Relaxed structures from a DFT study of interstitial H in amorphous In-Sn-Zn oxide (In:Sn:Zn = 4:1:1)

They can include metastable forms and reference structures, such as a clean host or a free molecule. Learned potentials proposed many of the starting structures, and made any amorphous part.

A periodic cell (HIn40O90Sn10Zn10, charge -1), relaxed in HSE06:
151
Lattice="12.5152 0 0 0 12.5152 0 0 0 12.5152" pbc="T T T"
In 3.335 3.381 0.1
O 6.803 7.419 0.223
Sn 6.818 9.472 0.201
Zn 4.815 6.505 0.425
Sn 9.48 11.286 0.545
O 7.597 1.996 0.61
O 1.588 7.459 0.823
O 4.912 9.575 0.817
In 6.106 0.607 0.923
O 5.165 2.771 0.883
In 12.224 2.946 0.919
O 10.226 3.199 0.881
Zn 9.494 4.911 0.912
In 10.579 8.53 0.941
In 3.274 10.899 0.979
O 10.468 0.377 1.149
O 7.433 11.322 1.128
O 3.482 5.263 1.184
O 7.556 5.01 1.447
O 1.789 3.258 1.543
In 1.282 5.426 1.533
O 1.25 11.24 1.601
O 4.345 12.474 1.727
O 9.5 6.841 1.765
In 6.747 3.268 2.284
Sn 7.412 6.831 2.253
O 7.131 8.879 2.327
O 9.826 10.117 2.312
O 5.31 6.867 2.422
O 11.915 4.971 2.556
O 11.936 8.257 2.574
O 3 9.663 2.777
O 12.272 2.104 2.918
H 8.579 2.763 2.92
In 1.498 8.226 2.887
In 4.994 8.964 2.959
In 10.836 0.588 3.155
O 6.357 1.299 3.176
In 4.154 5.251 3.272
In 7.783 10.691 3.275
O 2.033 6.278 3.405
In 1.833 2.406 3.476
In 10.849 6.582 3.453
In 1.562 11.295 3.626
O 8.951 12.348 3.666
In 4.647 0.288 3.779
O 3.681 3.226 3.814
O 6.059 4.371 3.938
O 5.624 10.89 3.882
O 2.544 0.511 4.002
In 11.162 9.817 4.095
O 7.99 6.573 4.17
O 12.031 11.73 4.167
In 8.108 1.607 4.31
In 11.512 3.593 4.347
O 0.873 9.519 4.54
O 10.394 8.117 4.811
O 4.774 8.335 4.943
O 1.028 3.691 4.973
O 10.752 1.625 5.054
O 11.093 5.434 5.116
O 7.824 9.841 5.169
O 8.817 3.382 5.344
Zn 1.752 5.569 5.304
In 7.429 4.941 5.478
O 3.834 5.421 5.452
O 4.716 1.121 5.746
In 8.554 7.986 5.666
In 4.461 3.347 5.754
In 5.288 10.115 5.945
O 3.261 11.071 5.959
O 2.245 7.507 6.15
O 8.171 0.793 6.263
O 10.443 10.608 6.27
In 11.86 12.277 6.318
O 0.936 1.054 6.431
In 1.921 9.576 6.413
Sn 4.361 7.077 6.527
In 2.906 0.525 6.723
O 6.316 3.487 6.667
O 6.331 6.449 6.677
Sn 9.725 2.19 6.77
In 8.424 11.154 6.778
Zn 6.241 0.717 6.905
O 8.976 6.222 6.91
O 11.243 3.494 7.036
In 0.797 3.081 7.051
O 6.37 11.339 7.084
O 2.961 2.747 7.17
O 0.841 5.301 7.235
In 11.1 5.669 7.208
O 0.471 10.799 7.428
O 4.78 8.78 7.539
Zn 11.377 9.458 7.641
O 11.983 7.615 7.666
O 8.08 8.766 7.715
O 10.661 0.662 7.755
Sn 1.442 7.066 8.036
O 3.398 6.382 8.237
O 8.67 2.807 8.296
Sn 7.563 6.847 8.267
O 2.009 8.949 8.458
Sn 6.682 3.264 8.644
O 6.012 1.314 8.714
O 2.806 0.421 8.883
O 8.436 11.605 8.939
O 4.868 3.914 9.08
O 0.931 2.936 9.24
O 7.604 5.032 9.202
In 3.119 2.781 9.291
In 1.62 10.875 9.338
O 11.097 5.12 9.442
O 10.554 10.049 9.397
O 5.986 7.11 9.586
In 4.873 8.942 9.62
In 10.395 12.306 9.648
In 8.492 9.548 9.752
O 3.781 10.666 9.751
In 9.518 3.692 9.994
In 4.315 5.699 9.991
O 1.078 6.683 10.021
O 8.717 7.428 9.955
In 7.316 0.467 10.14
O 12.497 12.119 10.176
Zn 12.509 1.635 10.339
In 0.562 4.688 10.357
O 10.532 1.933 10.522
O 7.461 2.642 10.506
Zn 10.411 6.546 10.633
Sn 3.939 12.506 10.553
O 6.589 9.688 10.706
O 2.728 4.436 10.79
Zn 11.625 9.443 10.845
O 1.067 9.617 11.032
O 3.693 1.904 11.077
O 3.739 7.575 11.145
In 7.372 6.172 11.151
Sn 1.78 7.853 11.444
O 9.015 12.389 11.39
O 5.747 12.451 11.408
O 9.185 5.173 11.5
O 5.607 5.131 11.646
O 11.396 7.735 11.732
O 2.542 11.815 11.793
Zn 6.388 3.281 11.947
O 0.452 1.483 12.204
O 8.838 9.488 12.238
O 0.193 4.729 12.344
In 0.409 11.953 12.371
Zn 9.452 1.722 12.45
O 11.295 10.549 12.465
